Simulation summary

Formula	Space group	System	Theory	Remark	Total magnetic moment per atom [μ_B/atom]	measured
BaCa2V6O15	P1	-	r2SCAN	-	0.00	-
trigonal HfVSe₄	P3̄m1	-	PBE	-	0.18	-
orthorhombic MnNiGe	Pnma	+1.2% uniaxial strain along [010]	optB88-vdW	-	0.99	-
hexagonal perovskite rubidium nickel chloride	-	-2.25% biaxial strain in the (0001) plane	B3LYP	-	0.40	-
tetragonal Ca₂HfVO₆	P4/mmm	-	HSE06	doubtful	0.10	-
monoclinic NaMnO₂ (sodium manganese dioxide)	P2/c	-0.8% biaxial strain in the (010) plane	PBEsol	-	0.00	-
rhombohedral Bi₂RuFeO₆	R3	-2% biaxial strain in the (0001) plane	PBEsol	-	0.39	-
orthorhombic Ba₂Y₂Ni₄O₁₁	Cmmm	-	r2SCAN	-	0.21	-
K2NiF4-type distrontium ruthenate	-	-0.8% biaxial strain in the (001) plane	PBE	-	0.04	-
ZrVCN	P4/mmm	on the lattice of ZrNbCN	r2SCAN	doubtful	0.33	-
K2SrCo2F8	R-3m	-	PBE+U	-	0.46	-
YCo9Si2	I41/amd	-	PBE	-	0.78	-
zeta phase FeZn₁₃	-	-	LDA	-	0.03	-
BaMnSb2	I4/mmm	at 2 GPa	WC	-	0.00	-
CrTiZrN3	P3m1	-	PBE	-	0.36	-
monoclinic VSnSe₄	P2/m	-4.5% uniaxial strain along [010]	PBE+rVV10L	-	0.00	-
rhombohedral MnFeCo₃Ni₃	R3̄m	-	PBEsol	-	1.46	-
NbTiS4	-	sheet, on the lattice of NbWS4	RPBE	-	0.16	-
tetragonal MnRuPt₃Ni₃	P4mm	+3% biaxial strain in the (001) plane	PBE	-	1.00	-
rhombohedral TiBiSc₂O₆	R32	-	r2SCAN	-	0.10	-
orthorhombic NdLaCo₁₀	Pmmm	-1% biaxial strain in the (100) plane	PBE	-	1.39	-
tetragonal Mn₂Fe₂CoNi₃	P4mm	-	PBEsol	doubtful	1.01	-
rhombohedral LaCo₂BO₆	R32	-	PBE	-	0.48	-
rhombohedral NiO₈ICl	R3	-	LDA	-	0.18	-
rhombohedral Li₂NiMn₃O₈	R3̄m	-	LDA+U	not the ground state	0.79	LiNi0.5Mn1.5O4 (alloy, spinel): saturation moment per atom = 0.469 μB (4.2 K)
Co	Fm-3m	-	r2SCAN	-	1.83	saturation moment per atom = 1.7 μB (fcc, approximate value)
MoReTe4	P-6m2	-	r²SCAN+rVV10	-	0.16	-
Ca2VRuO6	P21/c	-	r2SCAN	-	0.21	-
orthorhombic YFe₁₀Si₂	Immm	-	PBE	-	1.55	YFe10Si2 (ThMn12 type, I4/mmm): saturation moment per atom = 1.082 μB (77 K)
tetragonal Sn₂FeNbO₆	P4/mmm	-	WC	-	0.37	-
CoNiCu	C2	-1.5% biaxial strain in the (010) plane	PBEsol	-	0.71	-
orthorhombic FeCoPd	Pmm2	on the lattice of FeCoNi	PBEsol	-	1.54	-